| crystal | symmetry | system | functional | remark | result | experimental value |
|---|---|---|---|---|---|---|
| LiBi$_2$VO$_6$ | #9 | - | r2SCAN+rVV10 | - | volume per atom 14 Å3/atom | - |
| 2H delafossite AgAlO$_2$ | - | - | DD-r2SCANH with spin-orbit coupling | - | minimum direct energy gap less the fundamental gap with the dielectric-dependent hybrid DD-r²SCANH 1.22 eV | - |
| Sc2GeSe5 | P21/c | - | r2SCAN+rVV10 | - | enthalpy of formation -1.3 eV per atom | - |
| Sr$_4$Be$_4$Si$_{19}$ | #217 | - | r2SCAN | - | theoretical direct band gap 0.55 eV | - |
| K2VMnH6 | Fm-3m | (210) surface | r2SCAN+rVV10 | - | specific surface energy 0.8 J/m2 | - |
| TbTiTaN$_4$ | #14 | - | r2SCAN | - | volume per atom 12 Å3/atom | - |
| Ca$_3$MnN$_3$ | #63 | - | r2SCAN | - | enthalpy of formation -1.0 eV per atom | - |
| Ti$_2$MoMn | #225 | no spin | r2SCAN | - | ρ 7.12 g/cm3; atomization energy per atom 4.51 eV per atom; N(E$_F$) 1.608 per eV per atom | - |
| BaMgTe$_2$ | #62 | - | diffusion Monte Carlo on cohesion (with LDA's fixed nodes, against r2SCAN+rVV10) | - | DMC correction to the cohesive energy -0.18 eV per atom | - |
| La2AlWN5 | P21/c | - | r2SCAN | - | ρ 6.75 g/cm3; ΔE vs. competing phases 123 meV atom⁻¹; atomization energy per atom 6.15 eV per atom | - |
| LaAlSiS$_5$ | #61 | - | r2SCAN+rVV10 | - | enthalpy of formation -1.5 eV per atom | - |
| Ti$_2$NiBe | #59 | - | r2SCAN | - | bulk elastic modulus 140 GPa | - |
| LiAlB$_4$C$_4$ | #12 | - | derived from diffusion Monte Carlo on cohesion (with LDA's fixed nodes) and from the RPA on formation and cohesion (on r2SCAN's orbitals) | - | RPA underestimation of the cohesive energy 0.40 eV per atom | - |
| Zr$_7$CN$_8$ | #12 | - | r2SCAN | - | ρ 5.83 g/cm3; ΔE vs. competing phases 83 meV atom⁻¹; atomization energy per atom 7.05 eV per atom | - |
| DyMo2Fe10 | Immm | - | r2SCAN | 4f moments left out | net spin moment 1.8 μ_B/atom | DyMo2Fe10 (ThMn12 type, I4/mmm): saturation moment per atom = 0.338 μB (4.2 K) |
| Na$_9$Ni$_7$Al$_{12}$O$_{36}$ | #38 | - | r2SCAN | - | volume per atom 10 Å3/atom | - |
| Sc₃MnC₄ | Immm | - | PBEsol | - | shear modulus G 135 GPa; Young modulus 326 GPa | - |
| IrTa$_2$O$_7$ | #62 | - | r2SCAN+rVV10 | - | volume per atom 12 Å3/atom | - |
| Th2OsGa | Fm-3m | - | r2SCAN | - | enthalpy of formation -0.2 eV per atom | - |
| Y$_2$Co$_2$Se$_5$ | #115 | - | r2SCAN+rVV10 | - | ρ 5.47 g/cm3; ΔE vs. competing phases 44 meV atom⁻¹; atomization energy per atom 4.88 eV per atom | - |
| SrB$_2$O$_3$(OH)$_2$ | #8 | - | HSE06 | - | theoretical energy band gap 5.9 eV | - |
| MgCo$_6$P$_4$ | #187 | - | r2SCAN | - | bulk elastic modulus 213 GPa | - |
| FeB-type MnB | #62 | (210) face | r2SCAN | - | specific surface energy 2.5 J/m2 | - |
| AgBI$_4$ | #63 | - | HSE06 | - | theoretical energy band gap 2.3 eV | - |